Formula  Space group  Case  Functional  Remark  Result
USi(010) slab  Pnma  thickness t = 5.2 Å  DFT (r2SCAN)  -  density of states within about 0.2 eV of the Fermi energy 1.101 states/eV per atom; spin polarization around the Fermi energy 45.80 %; largest atomic spin magnetic moment 2.229 Bohr magnetons
La3CSb(10-10) slab  P63/mmc  thickness t = 6.0 Å  hybrid DFT (HSE06)  -  density of states within about 0.2 eV of the Fermi energy 0.778 states/eV per atom
Sc5Ga2Sn  Fmmm  -  DFT (r2SCAN)  -  a 10.39 Å; lattice constant b 10.39 Å; lattice parameter c 12.83 Å
L12 Pt3Sn  -  substitutional palladium on the tin site, substituted fraction x = 1/8  vdW-DF3-opt2  -  substitution energy 1.74 eV
Ta2Nb2MoP5  P-6m2  neutral tantalum interstitial, 30-atom cell, μ_i = μ_i(pure element)  optB88-vdW  doubtful: it includes the strain energy of another functional's geometry  ΔE_f 7.32 eV
Ti3Mo13  Amm2  -  hybrid DFT (HSE06)  -  density of states within about 0.4 eV of the Fermi energy 0.518 states/eV per atom
Rh4PtGa5  P4/mmm  (110) surface, 8.3 Å film  DFT (LDA)  -  density of states within about 0.2 eV of the Fermi energy 0.472 states/eV per atom
Ba2AgCu  R3m  -  DFT (r2SCAN)  -  a 4.665 Å; lattice parameter c 24.85 Å